formula, symmetry, theory, remark, top optical phonon [cm⁻¹]
RbC, Immm, PBEsol, without LO-TO splitting, 1833
Sc₂GeSb₂Te₇, P3̄m1, LDA, without LO-TO splitting, 241